bare Mo(110) versus amorphous SiO2 with 4.1 OH per nm², initial uptake of bis(tert-butylimido)bis(dimethylamido)molybdenum after the inhibitor ethanol (100 Pa; a layer with a one-molecule gap in each cell wherever it stays), precursor at 10 Pa by transition-state theory on optB88-vdW//r2SCAN+rVV10 (no better than guessing on published processes) (remark: r2SCAN+rVV10 missed its lab check on sticking probabilities; first steps on ideal surfaces, not a film's selectivity; one patch of a glass that a learned potential made; the slab has a lower form; this approach missed its lab check on selectivity; uptake on Mo(110) is rough; uptake on SiO2 may be too high) => log10 of the uptake rate on Mo(110) over that on SiO2 (150 °C) -28.3, log10 of the uptake rate on Mo(110) over that on SiO2 (250 °C) -25.1, log10 of the uptake rate on Mo(110) over that on SiO2 (350 °C) -23.1